Calculations on Ca<sub>6</sub>SO<sub>2</sub>I<sub>6</sub> (P-31m) with MGGAC yield an orientationally averaged effective hole mass (harmonic average) of 0.661 m0.
Calculations on K<sub>4</sub>NiO<sub>4</sub> (C2/m) with DFT (r2SCAN) yield a theoretical density of 2.939 g/cm³, a nearest-neighbor distance averaged over all atoms of 2.188 Å, a lattice parameter a of 8.823 Å, a length of lattice vector b of 6.227 Å, a unit-cell parameter c of 5.923 Å and a cell angle beta (conventional cell) of 104.2 degrees.
Calculations on In2Ga3P5 (Cm) with DFT (r2SCAN) yield an orientationally averaged effective hole mass (harmonic average) of 0.224 m0.
Calculations on Ag<sub>3</sub>Mg<sub>2</sub>F<sub>7</sub> (I4/mmm) (external pressure of 16 GPa) with DFT (r2SCAN) yield a strong-absorption onset (α = 10 μm⁻¹) of 5.351 eV, a reflectance R at λ = 589 nm of 6.166 %, a refractive index at a wavelength of 589 nm of 1.661, an optical extinction coefficient at a wavelength of 589 nm of 0.000, a refractive index at a wavelength of 193 nm of 1.743 and an optical extinction coefficient at a wavelength of 193 nm of 0.320.